[r²SCAN] amorphous In-Ga-Zn oxide (In:Ga:Zn = 3:1:1), In atom (bonded to 6 O; 2.69 Å from the defect) at interstitial H (charge -1; as a hydroxyl; nearest metals Zn at 2.3 Å, In at 2.5 Å, Zn at 2.5 Å, In at 2.7 Å and In at 3.0 Å) (remark: not checked against measurements; a learned potential made the glass; metals trap two of the electrons, and in HSE06 such forms are almost never as stable as charge +1; without the cell's charged background, about 0.2 eV higher per unit of positive charge; with the core hole its sign may differ): initial-state indium 1s core-electron binding energy minus its mean value in the film without defects = -0.56 eV, defect-induced initial-state shift in the In 1s binding energy of the same atom = -0.34 eV